DFT results

When RbCl (Fm-3m) is measured, the band gap is 8.2 eV (rocksalt, 80 K, direct, Γ15(3/2)-Γ1 interband threshold, optical absorption).
Q: What does MS2 give for rock salt RbCl (No. 225)?
A: The calculated E_g (direct) is 5.584 eV.